Computed values

CaGaTaO5 (C2/c, no. 15), (001) facet, against: SiC by band alignment (HSE06, as a correction to r2SCAN) (remark: about 0.8 eV more on a face of like energy) -> Ev(cubic SiC) − Ev at the HSE06 level 1.15 eV
YHfTaO6 (Pna2_1, no. 33), (210) facet, against: SiC by band alignment (HSE06, as a correction to r2SCAN) (remark: about 0.8 eV more on a face of like energy) -> Ev(cubic SiC) − Ev at the HSE06 level 0.86 eV, HSE06 limiting barrier height for carriers from cubic SiC at the most stable facet 0.86 eV
SrTa2O6 (P-31m, no. 162), (10-11) facet, against: SiC by band alignment (HSE06, as a correction to r2SCAN) (remark: about 2.2 eV less on a face of like energy) -> Ev(cubic SiC) − Ev at the HSE06 level 1.78 eV, HSE06 limiting barrier height for carriers from cubic SiC at the most stable facet 1.78 eV